Computed values

We ran PBEsol ΔSCF on r2SCAN+rVV10 geometries on a Hf atom (in Cl2HHfO; bonded to O and 2 Cl, and to 3 O of the surface) of the adsorbed product of the step O-HfCl3* + H2O → O-HfCl2(OH)* + HCl (earlier: HfCl4 binds at O-H and loses Cl as HCl) on surface-hydroxylated m-HfO₂(001) (7.6 OH_br/nm²) (coverage 0.95 per nm²) (remark: its lab check passed, but had no case like this; the product may have lower forms; less sure for a transition metal in a compound) and found that its core-level Hf 4f7/2 binding-energy shift (relative to the substrate's own line) is 0.46 eV.